Calculated properties

As measured, CdIn2Se4 (I-4) has a band gap of 1.3 eV (β, indirect, absorption edge). At the G0W0 with spin-orbit coupling level, defect chalcopyrite cadmium indium selenide shows a computed band gap of 1.99 eV.

At the r²SCAN level, SrCu2Zn3 [#63] shows a computed band gap of 0.00 eV.

At the r²SCAN+rVV10 level, MgZn4Te5 [#119] shows a computed band gap of 1.96 eV.

According to HSE06, Cu2ZnGeTeSe3 [#1] has a computed band gap of 0.97 eV.